Computed values

r2SCAN meta-GGA run on Li4Co3Sn3Sb2O16 [Cm], 121Sb Mössbauer spectrum finished: average isomer shift relative to InSb = 7.10 mm/s
r2SCAN+rVV10 run on BaCuSb2 [P4/nmm], 121Sb Mössbauer spectrum finished: average isomer shift relative to InSb = -0.31 mm/s
r2SCAN meta-GGA run on Hf8Ti2FeSb5 [I422], 121Sb Mössbauer spectrum finished: average isomer shift relative to InSb = 2.60 mm/s
r2SCAN meta-GGA run on CoIrSb6 [C2/m], 121Sb Mössbauer spectrum finished: average isomer shift relative to InSb = -0.35 mm/s
r2SCAN meta-GGA run on Sr2Rh4PdSb3 [P-4m2], 121Sb Mössbauer spectrum finished: average isomer shift relative to InSb = 1.67 mm/s
r2SCAN meta-GGA run on Ca2Pd3Sb4 [I4/mmm], 121Sb Mössbauer spectrum finished: average isomer shift relative to InSb = -0.24 mm/s
r2SCAN+rVV10 run on Gd2ZnSb4 [P-4m2], 121Sb Mössbauer spectrum finished: average isomer shift relative to InSb = -0.06 mm/s
r2SCAN+rVV10 run on InSb2Se [Cm], 121Sb Mössbauer spectrum finished: average isomer shift relative to InSb = -2.52 mm/s
r2SCAN meta-GGA run on FeCoSb4 [P2/m], 121Sb Mössbauer spectrum finished: average isomer shift relative to InSb = -0.37 mm/s
r2SCAN+rVV10 run on MgSnSb [Cm], 121Sb Mössbauer spectrum finished: average isomer shift relative to InSb = 0.79 mm/s
r2SCAN meta-GGA run on Ti10AuSb5 [I422], 121Sb Mössbauer spectrum finished: average isomer shift relative to InSb = 2.33 mm/s
r2SCAN+rVV10 run on Sb4AsTe7 [P-3m1], 121Sb Mössbauer spectrum finished: average isomer shift relative to InSb = -5.68 mm/s
r2SCAN+rVV10 run on Ba2PdAuSb2 [P-6m2], 121Sb Mössbauer spectrum finished: average isomer shift relative to InSb = 1.23 mm/s
r2SCAN+rVV10 run on BaRhAuSb2 [P4/nmm], 121Sb Mössbauer spectrum finished: average isomer shift relative to InSb = 0.67 mm/s
r2SCAN+rVV10 run on Ce2PdCuSb4 [P-4m2], 121Sb Mössbauer spectrum finished: average isomer shift relative to InSb = 0.08 mm/s
r2SCAN meta-GGA run on Mn3Ti3Sb2O16 [P1], 121Sb Mössbauer spectrum finished: average isomer shift relative to InSb = 7.76 mm/s